SrPb2Te3 (P-3m1), neutral Te vacancy (next to 3 Pb and 3 Sr), 24-site supercell, all Δμ = 0 relative to the elemental phases
functional: MACE-MPA-0 (machine-learned potential)
formation energy: 2.54 eV

Zr3Ti2NbN6 (P3m1)
functional: HSEsol
density of states within about 0.4 eV of the Fermi level: 0.301 states/eV per atom

Mg5Pt3 (I4/mcm), (101)-oriented surface, 9.4 Å slab
functional: hybrid DFT (HSE06)
work function: 3.63 eV

CuAgP2Se2 (Pmc2_1)
functional: r²SCAN-L
density of states within about 0.4 eV of the Fermi level: 0.169 states/eV per atom

YB2C2 (I4/mcm)
functional: DFT (PBEsol)
volume: 10.0 Å³/atom

RbMnI3 (P63/mmc), Al substituting for Mn, 1 in 6
functional: DFT (PBEsol)
substitution energy: 0.28 eV

MgZnGa (C2/m), neutral Ga vacancy, 24-atom cell, from the pure elements
functional: DFT (PBEsol)
remark: doubtful: a label or description may not fit the structure that was computed
formation energy: 0.50 eV

Ca2Bi2SbPO8 (Cm)
functional: DFT (r2SCAN)
formation energy: -1.88 eV/atom

Sc2SbTe (R-3m), (11-20)-oriented surface, 6.2 Å slab
functional: TASK
density of states within about 0.2 eV of the Fermi level: 0.405 states/eV per atom

Sb2Se2Te (R-3m), Li substituting for Sb, 1 in 26
functional: RS-DDH
remark: doubtful: the k-mesh, or the interpolation on it, may be too coarse
calculated widest gap near the Fermi level: 0.542 eV

MgLa2PtO6 (P2_1/c), (010)-oriented surface, 8.5 Å slab
functional: MACE-MPA-0 (machine-learned potential)
surface energy: 1.23 J/m2

La2LuScO6 (P3m1)
functional: hybrid DFT (HSE06)
volume: 14.2 Å³/atom